First-principles data

Crystal; Space group; Theory; Remark; Formation energy [eV per atom]
Sc6Bi2SbSe3; C2/m, no. 12; DFT-r2SCAN; -; -1.36
MgRhCuZn; Pmmm; SevenNet-l3i5 (machine-learned potential); -; -0.34
Zn7Se6Te; R3m; vdW-DF; doubtful: it includes the strain energy of another functional's geometry; -0.64
PdSe; P6_3/mmc, no. 194; vdW-DF2; -; -0.23